crystal & symmetry & system & method & defect formation energy [eV] \\
\hline
ZnMgO2 & P3m1, trigonal & neutral vacancy on the zinc sublattice, 36-atom supercell, referenced to the pure elements & DFT (PBEsol) & 5.86 \\